{"compound": "PbCdTeO6", "space_group": "#163", "system": "neutral oxygen vacancy (V_O), O-rich", "method": "r2SCAN meta-GGA", "ΔEf [eV]": 2.30}
{"compound": "3R-MoS2", "space_group": "R3m", "system": "neutral S vacancy, S-rich", "method": "r2SCAN+rVV10", "ΔEf [eV]": 3.06}
{"compound": "Ni4Cu4GaAl7", "space_group": "#215", "system": "neutral copper vacancy (V_Cu), Cu-rich", "method": "r2SCAN meta-GGA", "ΔEf [eV]": 0.13}
{"compound": "BiScTe3", "space_group": "R3m", "system": "neutral Te vacancy, Te-rich", "method": "r2SCAN+rVV10", "ΔEf [eV]": 1.84}
{"compound": "UZrN2", "space_group": "#166", "system": "neutral nitrogen vacancy (V_N), N-rich", "method": "r2SCAN meta-GGA", "ΔEf [eV]": 4.47}
{"compound": "Li2MgHf2N4", "space_group": "#166", "system": "neutral nitrogen vacancy (V_N), N-rich", "method": "r2SCAN meta-GGA", "ΔEf [eV]": 4.36}
{"compound": "hafnium titanate (HfTiO4)", "space_group": "#141", "system": "neutral oxygen vacancy (V_O), O-rich", "method": "r2SCAN meta-GGA", "ΔEf [eV]": 6.23}
{"compound": "FeNiAl2", "space_group": "#225", "system": "neutral iron vacancy (V_Fe), Fe-rich", "method": "r2SCAN meta-GGA", "ΔEf [eV]": 0.00}
{"compound": "Pr3Al3V2O12", "space_group": "#230", "system": "neutral aluminum vacancy (Vac_Al), Al-rich", "method": "r2SCAN meta-GGA", "ΔEf [eV]": 4.58}
{"compound": "Sc7Ti22TaW3N33", "space_group": "#8", "system": "neutral nitrogen vacancy (V_N), N-rich", "method": "r2SCAN meta-GGA", "ΔEf [eV]": 0.85}
{"compound": "BaPbO2", "space_group": "P21/c", "system": "neutral Pb vacancy, Pb-rich", "method": "r2SCAN meta-GGA", "ΔEf [eV]": 4.15}
{"compound": "2H-stannic sulfide", "space_group": "#164", "system": "neutral sulfur vacancy (V_S), S-rich", "method": "HSE06+D3", "ΔEf [eV]": 2.42}
{"compound": "ScZr7Ni4Pd4Sn8", "space_group": "Imm2", "system": "neutral Sn vacancy, Sn-rich", "method": "r2SCAN meta-GGA", "ΔEf [eV]": 3.94}
{"compound": "SrPdSe", "space_group": "#63", "system": "neutral selenium vacancy (V_Se), Se-rich", "method": "r2SCAN meta-GGA", "ΔEf [eV]": 3.54}
{"compound": "LiScTi2O6", "space_group": "#146", "system": "neutral oxygen vacancy (V_O), O-rich", "method": "r2SCAN meta-GGA", "ΔEf [eV]": 6.07}
{"compound": "TiNi2Rh", "space_group": "#123", "system": "neutral titanium vacancy (V_Ti), Ti-rich", "method": "r2SCAN meta-GGA", "ΔEf [eV]": 4.15}
{"compound": "Sc18Co8Ga4GeSi", "space_group": "#123", "system": "neutral scandium vacancy (V_Sc), Sc-rich", "method": "r2SCAN meta-GGA", "ΔEf [eV]": 0.38}
{"compound": "BeAl2SiN4", "space_group": "#31", "system": "neutral nitrogen vacancy (V_N), N-rich", "method": "r2SCAN meta-GGA", "ΔEf [eV]": 6.04}
{"compound": "NiPd2AlSi2", "space_group": "#62", "system": "neutral nickel vacancy (V_Ni), Ni-rich", "method": "r2SCAN meta-GGA", "ΔEf [eV]": 2.10}
{"compound": "NaLiAl2O4", "space_group": "#10", "system": "neutral oxygen vacancy (V_O), O-rich", "method": "r2SCAN meta-GGA", "ΔEf [eV]": 7.29}
{"compound": "WMn2Pt5", "space_group": "#65", "system": "neutral manganese vacancy (V_Mn), Mn-rich", "method": "r2SCAN meta-GGA", "ΔEf [eV]": 2.51}
{"compound": "AlSnTaO6", "space_group": "#102", "system": "neutral oxygen vacancy (V_O), O-rich", "method": "r2SCAN meta-GGA", "ΔEf [eV]": 4.76}
{"compound": "IrOsSbTeSeS", "space_group": "#4", "system": "neutral tellurium vacancy (V_Te), Te-rich", "method": "r2SCAN+rVV10", "ΔEf [eV]": 4.64}
{"compound": "SrSn2Bi", "space_group": "R-3m", "system": "neutral Bi vacancy, Bi-rich", "method": "r2SCAN meta-GGA", "ΔEf [eV]": 0.32}